- Ga2In3PSb4 (Imm2): DFT-PBEsol E_form -0.1 eV atom⁻¹
- AgCu2PSe4 (I-42m): SevenNet-l3i5 (machine-learned potential) bulk modulus B0 57 GPa
- Sn3Ti5 (P63/mcm), Pb_Sn, substitution level 1/12: DFT (LDA) (remark: doubtful: it includes the strain energy of another functional's geometry) energy of substitution 0.6 eV
- NiPdSnZr (F-43m), v_Zr^{0}, supercell size: 32 atoms, reference: pure elements: SevenNet-0 (machine-learned potential) E_f 2.0 eV
- La3YSb4 (Cmmm): optPBE-vdW near-Fermi-level density of states (DOS, window half-width ≈ 0.4 eV) 0.171 states/eV per atom
- GeSn (P63/mmc), (0001) face, H-passivated thin film, t = 14.1 Å: DFT (LDA) conduction band minimum below the vacuum level 4.2 eV
- TaMoTe4 (Pmn21), sheet, 1 layer: rVV10 cleavage energy 0.5 J m-2
- monoclinic BaLiO4P, Sb_P, substitution level 1/6: vdW-DF-cx (remark: doubtful: it includes the strain energy of another functional's geometry) energy of substitution 6.1 eV
- Cl5Cs2In (I4mm), Tl_In, substitution level 1/4: evGW0@r2SCAN calculated maximum bandgap in the neighbourhood of the Fermi energy 5.711 eV, calculated energy gap between occupied and unoccupied states 5.711 eV
- La5Ir2Sn (Fmmm): DFT-r2SCAN near-Fermi-level density of states (DOS, window half-width ≈ 0.4 eV) 0.902 states/eV per atom
- Ti3Zn8Zr (P3m1), v_Ti^{0} (next to 3 Ti, 12 Zn and 1 Zr), 36 atoms per supercell: DFT-HSE06 near-Fermi-level density of states (DOS, window half-width ≈ 0.4 eV) 0.368 states/eV per atom, spin polarization near the Fermi level -5.62 %, cell spin magnetic moment 15.13 μB, largest on-site spin moment 1.477 μB
- Au2CoZn5 (I4/mmm), (100) face, 9.8 Å thin film: DFT-r2SCAN average nearest-neighbor distance 2.531 Å, distance between the top and bottom atomic planes of the slab 8.350 Å, shortest nearest-neighbor distance 2.387 Å
- F2Fe (C2/m): HSE03 (remark: not the ground state) largest on-site spin moment 3.612 μB; vs measured: F2Fe (P42/mnm): ordered moment = 4 μB (for Fe, 23 K)
- Sr2AlNbO6 (Fm-3m), Ga substituting for Nb, 1 in 4: DFT-r2SCAN calculated maximum bandgap in the neighbourhood of the Fermi energy 3.269 eV, calculated energy gap between occupied and unoccupied states 0.000 eV
- MoS8TiV2 (Pmm2): PBEsol+DMFT maximum dynamically screened moment of a d shell in the paramagnetic state 0.680 μB, largest unscreened (instantaneous) d-shell local moment 1.836 μB
- InAl3B4As8 (Cm), neutral Al-on-As antisite (site 1 of 8), 48-atom cell: DFT-PBEsol near-Fermi-level density of states (DOS, window half-width ≈ 0.4 eV) 0.106 states/eV per atom
- BaSbAsO6 (P312), neutral As interstitial, 27-atom cell: DFT-r2SCAN maximum displacement of a host atom from its unrelaxed position 0.701 Å
- As3Ga5PSb (Cm), (010) face, 6.0 Å thin film: HISS+SOC calculated electronic band gap 0.9 eV
- MgNNiRh2 (P4/mmm), v_Ni^{0}, supercell size: 30 atoms, reference: pure elements: r2SCAN+rVV10 E_f 0.6 eV
- Al16Ir7Ti6 (Fm-3m): mBEEF E_form -0.9 eV atom⁻¹
- GaAlSb2 (C222): N12 near-Fermi-level density of states (DOS, window half-width ≈ 0.4 eV) 0.371 states/eV per atom
- Cu2HgS3SeSn (Cm): DFT-PBEsol E_form -0.3 eV atom⁻¹
- Ni2Si2TiW (P21/m): DFT-HSE06 near-Fermi-level density of states (DOS, window half-width ≈ 0.4 eV) 0.406 states/eV per atom
- Cd2HgTe3 (Cc): DFT-HSE06 cell parameter a 8.038 Å, b 13.92 Å, cell parameter along the c axis 8.041 Å, density ρ 6.330 g/cc, average nearest-neighbor distance 2.841 Å, lattice angle β of the conventional cell 109.5 °
- 1T-PdTe2: HISS near-Fermi-level density of states (DOS, window half-width ≈ 0.4 eV) 0.333 states/eV per atom
- Mo2V (I4/mmm), (001) face, 9.2 Å thin film: rev-vdW-DF2 electron work function 4.3 eV
- Cr3RhS6 (R-3), Sn_Cr (site 2 of 2), substitution level 1/9: OFR2 (remark: doubtful: it includes the strain energy of another functional's geometry) energy of substitution 1.9 eV
- SrCr2As2 (I4/mmm), neutral Cr vacancy, 25-atom cell, from the pure elements: OFR2 (remark: not the ground state; doubtful: it includes the strain energy of another functional's geometry) E_f 0.2 eV
- AlTa6Ti8 (R-3), (0001) face, 11.2 Å thin film: DFT-r2SCAN calculated electronic band gap 0.0 eV
- Ni5Ti (Cmmm): DFT-HSE06 V/N 11 Å³/atom
- Ca2Cl11Ge2INa4 (P1), middle dopant pair: DFT-HSE06 calculated maximum bandgap in the neighbourhood of the Fermi energy 4.626 eV, calculated energy gap between occupied and unoccupied states 4.626 eV, energy of the pair relative to the two isolated defects -0.034 eV
- MgSc5Ir4 (P4/mmm), (110) surface, 4.4 Å film: DFT-HSE06 electron work function 3.6 eV